Computed values

Q: What does PBE0-D3(BJ)/SMD//B3LYP-D4 give for the aqueous cleavage of the In-N bond of [In(OH)3-NH2]⁻ (a cluster model of InN in an alkali) by HF with H3O⁺ (3 further explicit waters, etchant at 1 mol/L, its parts already together, a path on which the metal first binds the new group) (remark: this method missed its lab check; the metal has fewer neighbors than in many solids, so may react far more easily than its film; the metal may hold too few waters; ωB97M-V's barriers on metals are below measured ones)?
A: The effective activation Gibbs energy at 25 °C (maximum rise above the lowest preceding minimum, reactants included) is 45.4 kJ mol⁻¹ and the base-10 logarithm of the per-bond Eyring rate in s⁻¹ at 25 °C and a pre-associated etchant concentration of 1 mol L⁻¹ is 4.8.

Task: estimate the HSE06 result for a boron interstitial defect (B_i) in zinc-blende Si0.5Ge0.5 (F-43m, cubic) (an ordered alloy, charge 0, spin 1/2, about Cs symmetry, nucleus: Si with 4 Ge at 2.37 to 2.40 Å, 5.5 Å from the atom with the most spin, mean of 2 alike) (remark: this charge is never the stable one).
Answer: spin density integrated over the atom's Voronoi cell 0.014 electrons, l = 0 projected spin population in the atom's PAW sphere 0.002 electrons and p-orbital spin population in the atom's PAW sphere 0.004 electrons

Task: estimate the LAK on r2SCAN geometries result for a Zn atom (neighbours O at 1.90, 1.97 and 2.03 Å; H at 1.71 Å; nearest metal Ga at 2.93 Å; 1.71 Å from the defect) at an O vacancy holding two H (charge 0; as two H on metals; the missing O was bonded to 2 In, 1 Ga and 1 Zn; nearest metals In at 2.1 Å, Zn at 2.2 Å, Ga at 2.3 Å, In at 2.6 Å and Zn at 3.0 Å) in amorphous InGaZnO4 (remark: such values missed their lab check; a learned potential made the glass).
Answer: C_Q(⁶⁷Zn) -22.2 MHz and quadrupolar asymmetry parameter ηQ 0.47

Task: estimate the r2SCAN ΔSCF result for a Ga atom (with a share of the trapped electrons; neighbours O at 1.90, 1.91 and 1.99 Å; nearest metal In at 2.60 Å; 4.14 Å from the defect) at interstitial H (charge -1; as a hydroxyl; nearest metals In at 2.4 Å, In at 2.5 Å, In at 2.6 Å, Ga at 2.8 Å and In at 3.1 Å) in a-InGaO (In:Ga = 2:1) (remark: not checked against measurements; a learned potential made the glass; the structure isn't a minimum in HSE06; it may ionize in a larger cell; metals trap two of the electrons, and in HSE06 such forms are almost never as stable as charge +1; without the cell's charged background, about 0.2 eV higher per unit of positive charge).
Answer: gallium 2p core-level binding energy minus its mean value in the film without defects -0.75 eV